Task: estimate the dielectric-dependent PBE0 result for a 1L MoS2 channel with an amorphous SiO1.22N0.52 dielectric (remark: a learned potential made the glass; this method failed its lab check).
Answer: calculated insulator band gap 6.574 eV

Task: estimate the HSE06 with spin–orbit coupling result for the junction between Zn0.3125Mg0.6875Se0.875Te0.125 and Cd0.9375Mg0.0625S on a (110) InP substrate.
Answer: conduction band offset (Cd0.9375Mg0.0625S relative to Zn0.3125Mg0.6875Se0.875Te0.125) -0.903 eV, valence band offset (Zn0.3125Mg0.6875Se0.875Te0.125 relative to Cd0.9375Mg0.0625S) 0.372 eV, calculated band gap of Zn0.3125Mg0.6875Se0.875Te0.125 2.720 eV and calculated band gap of Cd0.9375Mg0.0625S 2.189 eV

Task: estimate the r2SCAN result for Ga in place of Si at the interface of Ag(111) on Si(111) (0.65×10¹⁴ per cm²) (remark: another sort of site lies lower; an idealized interface; this method failed its lab check).
Answer: segregation energy relative to bulk silicon -0.56 eV and ΔΦ_Bn (doped − undoped) -0.01 eV

Task: estimate the r²SCAN+rVV10 result for orthorhombic FeAl6(001) on top of triclinic In4Sn3O12(001) (remark: this method failed a lab check: work of separation).
Answer: ideal work of separation 3.09 J/m^2

Q: What does r2SCAN give for the interface between Co3Si and amorphous HfSiO4 (remark: a learned potential made the glass; this method failed a lab check: effective work function on HfO₂)?
A: The EWF is 4.543 eV.

Task: estimate the r²SCAN+rVV10 result for Ti-terminated Ti2SnC(0001) covered by Ir(111) (remark: this method failed its lab check).
Answer: ideal work of separation 6.21 J/m^2, metal–substrate work of adhesion W_a (not exceeding 2σ_metal) 5.81 J/m^2 and equilibrium contact angle 0 degrees

Q: What does r²SCAN+rVV10 give for LaAlO3(10−10) covered by Os(0001) (remark: this method failed a lab check: a work of adhesion's change between two substrates)?
A: The ideal work of separation is 1.14 J/m^2, the metal–substrate work of adhesion W_a (not exceeding 2σ_metal) is 1.14 J/m^2 and the equilibrium contact angle is 133 degrees.

Q: What does r²SCAN+rVV10 with HSE06 band edges give for Pm-3m TaIr3(110) on Pm-3m KMgH3(110) (remark: this method failed a lab check: a barrier's change between two metals on one substrate)?
A: The Schottky barrier to the conduction band is 2.04 eV and the Schottky barrier to the valence band is 1.58 eV.

Task: estimate the r²SCAN+rVV10 result for hexagonal InN(11-20) on top of hexagonal WS2(0001).
Answer: ideal work of separation 0.45 J/m^2, shortest film–substrate distance 2.95 Å and interface dipole 0.44 eV

Task: estimate the r2SCAN result for the TiN/GaN(0001) interface.
Answer: interface energy per unit area 1.15 J/m^2

Q: What does r²SCAN+rVV10 give for P4/nmm LaOF(001) on Fm-3m TaC(100) (remark: this method missed its lab check)?
A: The out-of-plane static ε_r of the film is 10.7.

Task: estimate the HSE06 with spin–orbit coupling result for the junction between GaP0.6875Sb0.3125 and Ge on a (110) Ge substrate.
Answer: valence band offset (GaP0.6875Sb0.3125 relative to Ge) -0.417 eV, calculated band gap of GaP0.6875Sb0.3125 1.476 eV and calculated band gap of Ge 0.716 eV

Task: estimate the r2SCAN result for the RhSi/GaAs(100) interface.
Answer: interface energy per unit area 1.33 J/m^2

Q: What does r²SCAN+rVV10 give for cubic TiRu(111) on top of fcc Ni(111)?
A: The ideal work of separation is 4.30 J/m^2, the shortest film–substrate distance is 2.46 Å and the work function difference (TiRu minus Ni) is -0.76 eV.

Task: estimate the r²SCAN+rVV10 result for InTaO4(010) covered by Ti(0001).
Answer: metal–substrate distance 1.12 Å

Task: estimate the r²SCAN+rVV10 result for cubic CeO2(110) on top of trigonal Si3N4(10-10).
Answer: ideal work of separation 2.47 J/m^2, shortest film–substrate distance 1.61 Å and interface dipole -2.23 eV

Task: estimate the r²SCAN with HSE06 band edges result for NbB on ZnO(10-10) (remark: this method failed its lab check).
Answer: Schottky barrier to the conduction band 0.03 eV and Schottky barrier to the valence band 2.47 eV

Task: estimate the r²SCAN+rVV10 result for orthorhombic Y4C5(100) on top of cubic ZnSe(110).
Answer: shortest film–substrate distance 2.18 Å and interface dipole -1.16 eV

Q: What does r²SCAN with HSE06 band edges give for the HfRh/GaP(100) interface (remark: this method failed its lab check)?
A: The Schottky barrier to the conduction band is 0.94 eV and the Schottky barrier to the valence band is 1.30 eV.

Q: What does r²SCAN+rVV10 give for tetragonal AlInP2(100) [zincblende (110)] on top of tetragonal Cu2S(100)?
A: The ideal work of separation is 0.88 J/m^2, the shortest film–substrate distance is 2.29 Å and the interface dipole is -0.08 eV.

Task: estimate the dielectric-dependent PBE0 result for amorphous Ga0.8Nb0.2O1.7 on 4H-SiC (remark: a learned potential made the glass).
Answer: calculated insulator band gap 5.406 eV

Task: estimate the r2SCAN result for a 4H-SiC channel with an amorphous Zr0.6Al0.4O1.1N0.47 dielectric (remark: a learned potential made the glass).
Answer: density of the dielectric 4.588 g/cm³ and insulator's high-frequency relative permittivity ε_∞ 4.735

Q: What does r2SCAN give for Sb on SiGe(110)?
A: The interface energy per unit area is 0.52 J/m^2.

Q: What does r2SCAN give for the Be/α-Ga2O3(0001) interface?
A: The interface energy per unit area is -4.23 J/m^2.

Task: estimate the HSE06 with spin–orbit coupling result for the junction between Al0.625Ga0.375P and Al0.125Ga0.875P on a (110) GaP substrate.
Answer: conduction band offset (Al0.125Ga0.875P relative to Al0.625Ga0.375P) 0.310 eV, valence band offset (Al0.625Ga0.375P relative to Al0.125Ga0.875P) -0.283 eV, calculated band gap of Al0.625Ga0.375P 2.199 eV and calculated band gap of Al0.125Ga0.875P 2.226 eV

Q: What does r²SCAN+rVV10 with HSE06 band edges give for the tetragonal Ga2AsP(100) [zincblende (110)]/cubic YNiBi(110) heterointerface?
A: The valence band offset (Ga2AsP relative to YNiBi) is -0.72 eV and the conduction band offset (Ga2AsP relative to YNiBi) is 0.82 eV.

Q: What does r²SCAN+rVV10 give for hexagonal Tc(0001) on top of rhombohedral SmSI(0001) (remark: this method failed a lab check: work of separation)?
A: The ideal work of separation is 0.49 J/m^2.

Task: estimate the r²SCAN+rVV10 with HSE06 band edges result for a film of TiSi2(001) [Fddd] on cubic Rb2PbCl6(111) (remark: this method failed a lab check: a barrier's change between two metals on one substrate).
Answer: Schottky barrier to the conduction band -0.40 eV and Schottky barrier to the valence band 2.68 eV

Task: estimate the r²SCAN+rVV10 result for cubic YSe(100) on top of rhombohedral LiPb(10-11).
Answer: ideal work of separation 1.02 J/m^2, shortest film–substrate distance 3.12 Å and work function difference (YSe minus LiPb) -1.07 eV

Task: estimate the r²SCAN+rVV10 with HSE06 band edges result for the orthorhombic Sb2Se3(101)/cubic Cu3TaS4(110) heterointerface.
Answer: valence band offset (Sb2Se3 relative to Cu3TaS4) -0.29 eV and conduction band offset (Sb2Se3 relative to Cu3TaS4) -1.79 eV

Q: What does r²SCAN+rVV10 give for Mg-terminated MgB2(0001) covered by Al(001)?
A: The ideal work of separation is 2.02 J/m^2, the metal–substrate work of adhesion W_a (not exceeding 2σ_metal) is 2.02 J/m^2 and the metal–substrate distance is 2.38 Å.

Task: estimate the r²SCAN+rVV10 with HSE06 band edges result for Fm-3m Al(111) on P63/mmc MoSe2(0001) (remark: this method failed a lab check: a barrier's change between two metals on one substrate).
Answer: Schottky barrier to the conduction band 0.55 eV and Schottky barrier to the valence band 0.85 eV